* substitutional C at the O site in an amorphous ZrO2 stack between TiN(001) electrodes with 5.2 extra O/nm², 1.0 Å from the electrode's outer plane at interface 1, at a site bonded to 1 Ti + 2 Zr, 8.6×10¹³ per cm²: PBEsol (remark: one site in one model; the defect moves or rebonds away from this site; includes another atom's leaving its site) number of electrons transferred from the defect to the electrode (Bader) 0.17, Q_Bader(C) -0.55 e